Gd3ZrO (P-4m2) was studied in LDA+U, where its density of states within about 0.4 eV of the Fermi energy equals 0.934 states/eV per atom and its max. atomic spin moment ms equals 6.979 μB.